Within optB86b-vdW+U, chalcopyrite copper aluminum selenide (under biaxial strain of +1.5% in the (100) plane) is found to have a directionally averaged hole effective mass (harmonic mean) of 0.392 m_0. ordered WS₁.₅Se₀.₅ (Cm) (under biaxial strain of +1.2% in the (100) plane) was studied in GFN1-xTB (tight binding) (remark: doubtful: it relaxed to a cell whose proportions differ from the given one's by over 8%), where its directionally averaged hole effective mass (harmonic mean) equals 0.590 m_0, its energy difference ΔE with respect to the unstrained lattice equals 3.507 meV/atom and its average of the two in-plane principal stresses (tension taken as positive) equals 2.651 GPa. KB2SbO6 (R-3) was studied in PBEsol (remark: doubtful), where its directionally averaged hole effective mass (harmonic mean) equals 3.217 m_0. C4H11NO2S (Pmn21) was studied in rVV10, where its directionally averaged hole effective mass (harmonic mean) equals 1.431 m_0.